Crystal	Case	Theory	Remark	Result
otherwise H-passivated Si(111) surface	reaction CH3* + H* → CH4(g) (recombinative desorption) at two neighbouring top atoms (Si-CH3 and Si-H), simulation cell of area 1.15 nm²	r2SCAN+rVV10	a state with two lone dangling bonds may have a lower, spin-polarized form; its k-points omit Γ, so the gap may be too wide	vacuum-aligned highest occupied eigenvalue of the slab in the final state without any gas-phase product -5.03 eV; energy of the slab's lowest unoccupied state relative to the vacuum level after reaction and removal of any gas-phase product -3.98 eV
α-cristobalite SiO2(101) with a single-silanol surface concentration of 4.9 × 10¹⁴ cm⁻²	reaction O-AlMe2* + OH → O-AlMe(CH2)* + H2O (hydrogen abstraction by a radical; following O-H* + AlMe3 → O-AlMe2* + CH4; the grafted Al is bonded to one O and one OH of the surface), simulation cell of area 1.63 nm²	r2SCAN+rVV10	-	pre-reaction HOMO level of the slab relative to E_vac -6.67 eV; lowest unoccupied orbital energy of the unreacted slab on the vacuum scale -1.56 eV; vacuum-aligned highest occupied eigenvalue of the slab in the final state without any gas-phase product -6.20 eV; energy of the slab's lowest unoccupied state relative to the vacuum level after reaction and removal of any gas-phase product -3.19 eV
amorphous HfO2 with 6.7 OH per nm²	full inhibitor layer of 1,2,4-triazole (bound by triazole + OH* → C2H2N3* + H2O), 1.19 nm² cell, 4.2 molecules per nm²	r2SCAN+rVV10	one patch of a glass that a learned potential made	top of the occupied states of the slab on the absolute (vacuum) energy scale -6.97 eV; lowest unoccupied level of the slab relative to vacuum -2.91 eV
β-Si3N4(0001) with 6.0 NH2 and 6.0 NH per nm²	etch step (*N)SnF3 + HCl(g) → *NH + SnClF3(g) (HCl breaking the last Sn-N back bond; once the site has reacted with 2 HF; Sn in place of the reacting Si atom; the site also has a dative bond to *NH; the site also has a dative bond to *NH2), 1.50 nm² cell	r2SCAN+rVV10	-	E_HOMO (slab, before reaction, vs. vacuum) -5.31 eV; slab conduction band minimum (CBM) including surface states, relative to vacuum, before reaction -1.22 eV; vacuum-aligned highest occupied level of the product slab, free of gaseous products -4.27 eV; slab LUMO energy vs. vacuum after reaction, with any gas-phase product removed -0.55 eV
H-terminated Ge(100)-(2×1) (one H per dimer atom)	etch step (*Ge)2(*GeH)GeF + HF(g) + NH3(g) → (*Ge)2GeF2 + *GeH2 + NH3(g) (HF breaking the Ge-Ge dimer bond, with NH3 as the proton's relay), in-plane cell area of 1.28 nm²	r2SCAN+rVV10	its k-points omit Γ, so the gap may be too wide	E_HOMO (slab, before reaction, vs. vacuum) -5.22 eV; slab conduction band minimum (CBM) including surface states, relative to vacuum, before reaction -3.83 eV; vacuum-aligned highest occupied level of the product slab, free of gaseous products -5.26 eV; slab LUMO energy vs. vacuum after reaction, with any gas-phase product removed -3.79 eV